DFT results

PBE predicts that an isolated sheet of tin diselenide (ε_biax = +1.5% in plane) has a mh* (harmonic average over directions) of 0.378 m_0, an E_strain of 4.393 meV/atom and an average in-plane stress (tensile positive) of 1.033 N/m. PET-OMat-S (machine-learned potential) predicts that TaLuP₂Cl₂ (No. 166) has a Hill-averaged shear modulus GH of 16.93 GPa, a Hill-averaged Young's modulus of 46.11 GPa, a second-order elastic constant C11 of 96.61 GPa, a second-order elastic constant C12 of 66.15 GPa, a second-order elastic constant C13 of 45.46 GPa and a second-order elastic constant C33 of 50.15 GPa. rSCAN gives an isolated sheet of platinum dioxide a theoretical band gap Eg of 2.0 eV. rSCAN predicts that WReS₄ (No. 6) (ε_[100] = +3%, uniaxial) has a mean density of states in a window of roughly ±0.2 eV centred on EF of 0.433 states/eV per atom. PBEsol predicts that nickel oxide (No. 131) (uniaxially strained by +2% along [100], zero transverse strain) has a mean distance to the closest neighbouring atom of 1.871 Å, a d_min(Ni–first shell) of 1.868 Å and a longest Ni–X distance (X = first-shell neighbor) of 1.880 Å. PBEsol gives PbSnHfRuO6 (F-43m) (remark: doubtful) a net spin moment of 0.2 μ_B/atom. PET-OMAD-S (machine-learned potential) gives WLa₂O₆ (No. 121) (remark: without LO-TO splitting) a maximum zone-center phonon frequency (no LO-TO splitting) of 943 cm-1. GFN1-xTB (tight binding) gives 4H-silicon carbide (biaxially strained by -1% in the (112̄0) plane) a me* of 0.54 m_0. In the lab, unstrained SiC (4H, P63mc) shows an electron mass of 0.36 m_e (conductivity).